First-principles data

bare W(110) versus amorphous Si3N4 with 4.3 NH2 and 4.3 NH per nm², initial uptake of MoCl5 after the inhibitor 1,3-dimethylimidazol-2-ylidene (100 Pa; a layer with a one-molecule gap in each cell wherever it stays), precursor at 10 Pa by transition-state theory on rev-vdW-DF2//r2SCAN+rVV10 (no better than guessing on published processes) (remark: this method missed its lab check on sticking probabilities; first steps on ideal surfaces, not a film's selectivity; one patch of a glass that a learned potential made; the limits are for a further step that takes 1 s or no time; the slab has a lower form; this approach missed its lab check on selectivity; uptake on Si3N4 may be too high; uptake on W(110) may be too high) => lower limit of log10 of the uptake rate on W(110) over that on Si3N4 (550 °C) 0.4, upper limit of log10 of the uptake rate on W(110) over that on Si3N4 (550 °C) 1.4